Computed values

Ba3YIrO6 in R-3c was studied in r²SCAN, where its single-crystal elastic constant C11 equals 172 GPa, its single-crystal elastic constant C12 equals 78.3 GPa, its single-crystal elastic constant C13 equals 66.6 GPa, its single-crystal elastic constant C33 equals 235 GPa, its single-crystal elastic constant C44 equals 52.7 GPa and its single-crystal elastic constant C14 equals 6.3 GPa.
rhombohedral Mg$_2$AlCr$_3$S$_8$ in R$\bar{3}$m was studied in r²SCAN, where its single-crystal elastic constant C11 equals 147 GPa, its single-crystal elastic constant C12 equals 64.7 GPa, its single-crystal elastic constant C13 equals 52.5 GPa, its single-crystal elastic constant C33 equals 157 GPa, its single-crystal elastic constant C44 equals 32.9 GPa and its single-crystal elastic constant C14 equals 13.4 GPa.
DyNiAl4 in Cmcm was studied in r²SCAN, where its single-crystal elastic constant C44 equals 57.2 GPa, its single-crystal elastic constant C55 equals 90.4 GPa and its single-crystal elastic constant C66 equals 74.4 GPa.
Within r²SCAN, Y2CoRhZn in Imm2 is found to have a single-crystal elastic constant C44 of 23.7 GPa, a single-crystal elastic constant C55 of 39.4 GPa and a single-crystal elastic constant C66 of 33.2 GPa.
Within r²SCAN, monoclinic Ta$_2$NbW$_2$Mo$_4$ in C2/m is found to have a single-crystal elastic constant C44 of 96.0 GPa, a single-crystal elastic constant C55 of 142 GPa, a single-crystal elastic constant C66 of 96.0 GPa, a single-crystal elastic constant C15 of -1.9 GPa, a single-crystal elastic constant C25 of -0.3 GPa and a single-crystal elastic constant C35 of -0.8 GPa.
orthorhombic ordered FeGa$_{0.25}$Al$_{0.75}$ in Pmmm was studied in r²SCAN, where its single-crystal elastic constant C44 equals 170 GPa, its single-crystal elastic constant C55 equals 93.7 GPa and its single-crystal elastic constant C66 equals 93.7 GPa.
Within r²SCAN, monoclinic ZnSnP$_4$O$_{12}$ in C2/c is found to have a single-crystal elastic constant C11 of 101 GPa, a single-crystal elastic constant C12 of 38.5 GPa, a single-crystal elastic constant C13 of 45.0 GPa, a single-crystal elastic constant C22 of 102 GPa, a single-crystal elastic constant C23 of 32.4 GPa and a single-crystal elastic constant C33 of 43.2 GPa.
orthorhombic CaYIr$_2$Al in Imm2 was studied in r²SCAN, where its single-crystal elastic constant C11 equals 192 GPa, its single-crystal elastic constant C12 equals 105 GPa, its single-crystal elastic constant C13 equals 78.6 GPa, its single-crystal elastic constant C22 equals 226 GPa, its single-crystal elastic constant C23 equals 59.3 GPa and its single-crystal elastic constant C33 equals 154 GPa.
CuAlSnSe4 in I-4 was studied in r²SCAN+rVV10, where its single-crystal elastic constant C16 equals 0.6 GPa.
Within r²SCAN, tetragonal Y$_2$Ir$_3$PdGa$_4$ in P$\bar{4}$m2 is found to have a single-crystal elastic constant C11 of 175 GPa, a single-crystal elastic constant C12 of 122 GPa, a single-crystal elastic constant C13 of 140 GPa, a single-crystal elastic constant C33 of 194 GPa, a single-crystal elastic constant C44 of 33.4 GPa and a single-crystal elastic constant C66 of 44.3 GPa.
YAgMo2O8 in C2/m was studied in r²SCAN, where its single-crystal elastic constant C46 equals 7.4 GPa.
Within r²SCAN, monoclinic PbTi$_3$O$_7$ in P2$_1$/m is found to have a single-crystal elastic constant C46 of -18.8 GPa.
tetragonal HfZr$_2$Zn$_3$ in P4/mmm was studied in r²SCAN, where its single-crystal elastic constant C11 equals 156 GPa, its single-crystal elastic constant C12 equals 99.3 GPa, its single-crystal elastic constant C13 equals 99.8 GPa, its single-crystal elastic constant C33 equals 156 GPa, its single-crystal elastic constant C44 equals 82.5 GPa and its single-crystal elastic constant C66 equals 82.2 GPa.
triclinic ReCO$_4$N$_3$H$_6$ in P$\bar{1}$ was studied in r²SCAN+rVV10, where its single-crystal elastic constant C45 equals 2.8 GPa, its single-crystal elastic constant C46 equals 0.3 GPa and its single-crystal elastic constant C56 equals 1.8 GPa.
orthorhombic AgAu$_5$Zn$_6$ in Immm was studied in r²SCAN, where its single-crystal elastic constant C11 equals 180 GPa, its single-crystal elastic constant C12 equals 125 GPa, its single-crystal elastic constant C13 equals 79.2 GPa, its single-crystal elastic constant C22 equals 131 GPa, its single-crystal elastic constant C23 equals 126 GPa and its single-crystal elastic constant C33 equals 181 GPa.
Within r²SCAN, tetragonal Ti$_5$AlTe$_2$ in I4/mcm is found to have a single-crystal elastic constant C11 of 222 GPa, a single-crystal elastic constant C12 of 102 GPa, a single-crystal elastic constant C13 of 63.3 GPa, a single-crystal elastic constant C33 of 209 GPa, a single-crystal elastic constant C44 of 49.4 GPa and a single-crystal elastic constant C66 of 71.1 GPa.
Within r²SCAN, monoclinic La$_2$Cu(SeO$_3$)$_4$ in P2$_1$/c is found to have a single-crystal elastic constant C11 of 61.0 GPa, a single-crystal elastic constant C12 of 33.2 GPa, a single-crystal elastic constant C13 of 31.8 GPa, a single-crystal elastic constant C22 of 112 GPa, a single-crystal elastic constant C23 of 46.5 GPa and a single-crystal elastic constant C33 of 119 GPa.
C6H8Cl2N2Pd in P2/c was studied in r²SCAN+rVV10, where its single-crystal elastic constant C44 equals 1.4 GPa, its single-crystal elastic constant C55 equals 6.2 GPa, its single-crystal elastic constant C66 equals -0.4 GPa, its single-crystal elastic constant C15 equals 2.1 GPa, its single-crystal elastic constant C25 equals 2.6 GPa and its single-crystal elastic constant C35 equals -4.2 GPa.
trigonal Y$_2$ScAs$_3$ in P$\bar{3}$m1 was studied in r²SCAN, where its single-crystal elastic constant C11 equals 157 GPa, its single-crystal elastic constant C12 equals 42.2 GPa, its single-crystal elastic constant C13 equals 53.7 GPa, its single-crystal elastic constant C33 equals 146 GPa, its single-crystal elastic constant C44 equals 69.0 GPa and its single-crystal elastic constant C14 equals 16.3 GPa.
Within r²SCAN, monoclinic Ag$_4$CdSi$_2$S$_7$ in Cc is found to have a single-crystal elastic constant C46 of 0.4 GPa.
Within r²SCAN+U, GaAl2VO6 in R3 is found to have a single-crystal elastic constant C15 of -1.3 GPa.
Within r²SCAN+rVV10, Sn(SCN)2 in P-1 is found to have a single-crystal elastic constant C44 of 8.1 GPa, a single-crystal elastic constant C55 of 12.4 GPa, a single-crystal elastic constant C66 of 7.9 GPa, a single-crystal elastic constant C14 of 1.6 GPa, a single-crystal elastic constant C15 of -0.5 GPa and a single-crystal elastic constant C16 of 0.5 GPa.
monoclinic La$_4$O$_3$N$_2$ in C2/m was studied in r²SCAN, where its single-crystal elastic constant C11 equals 146 GPa, its single-crystal elastic constant C12 equals 49.0 GPa, its single-crystal elastic constant C13 equals 75.2 GPa, its single-crystal elastic constant C22 equals 177 GPa, its single-crystal elastic constant C23 equals 62.0 GPa and its single-crystal elastic constant C33 equals 134 GPa.
Y3Al4 in Immm was studied in r²SCAN, where its single-crystal elastic constant C11 equals 76.4 GPa, its single-crystal elastic constant C12 equals 51.4 GPa, its single-crystal elastic constant C13 equals 44.1 GPa, its single-crystal elastic constant C22 equals 158 GPa, its single-crystal elastic constant C23 equals 33.4 GPa and its single-crystal elastic constant C33 equals 157 GPa.
Within r²SCAN, tetragonal HfCu$_4$Zn$_5$ in P4/mmm is found to have a single-crystal elastic constant C11 of 139 GPa, a single-crystal elastic constant C12 of 130 GPa, a single-crystal elastic constant C13 of 120 GPa, a single-crystal elastic constant C33 of 148 GPa, a single-crystal elastic constant C44 of 91.2 GPa and a single-crystal elastic constant C66 of 91.8 GPa.
Within r²SCAN, AlB2-type UB$_2$ is found to have a single-crystal elastic constant C11 of 451 GPa, a single-crystal elastic constant C12 of 43.2 GPa, a single-crystal elastic constant C13 of 98.8 GPa, a single-crystal elastic constant C33 of 464 GPa and a single-crystal elastic constant C44 of 251 GPa.
TaTe4I in P-1 was studied in r²SCAN+rVV10, where its single-crystal elastic constant C45 equals -1.1 GPa, its single-crystal elastic constant C46 equals -1.0 GPa and its single-crystal elastic constant C56 equals 3.4 GPa.
monoclinic CaLa$_5$Bi$_6$ in C2/m was studied in r²SCAN+rVV10, where its single-crystal elastic constant C44 equals 37.6 GPa, its single-crystal elastic constant C55 equals 37.0 GPa, its single-crystal elastic constant C66 equals 25.1 GPa, its single-crystal elastic constant C15 equals -17.2 GPa, its single-crystal elastic constant C25 equals 17.4 GPa and its single-crystal elastic constant C35 equals -0.1 GPa.
Within r²SCAN, Co2Ni8Pd in C2/m is found to have a single-crystal elastic constant C46 of -7.6 GPa.
triclinic K$_4$PbO$_4$ in P$\bar{1}$ was studied in r²SCAN, where its single-crystal elastic constant C11 equals 63.0 GPa, its single-crystal elastic constant C12 equals 26.0 GPa, its single-crystal elastic constant C13 equals 25.6 GPa, its single-crystal elastic constant C22 equals 56.9 GPa, its single-crystal elastic constant C23 equals 28.5 GPa and its single-crystal elastic constant C33 equals 49.2 GPa.
Within r²SCAN, tetragonal Ni$_2$AuAl$_2$ in P4/mbm is found to have a single-crystal elastic constant C11 of 249 GPa, a single-crystal elastic constant C12 of 138 GPa, a single-crystal elastic constant C13 of 120 GPa, a single-crystal elastic constant C33 of 248 GPa, a single-crystal elastic constant C44 of 69.2 GPa and a single-crystal elastic constant C66 of 58.7 GPa.
tetragonal ScTiGa in P4/nmm was studied in r²SCAN, where its single-crystal elastic constant C11 equals 121 GPa, its single-crystal elastic constant C12 equals 98.9 GPa, its single-crystal elastic constant C13 equals 46.9 GPa, its single-crystal elastic constant C33 equals 189 GPa, its single-crystal elastic constant C44 equals 57.5 GPa and its single-crystal elastic constant C66 equals 94.4 GPa.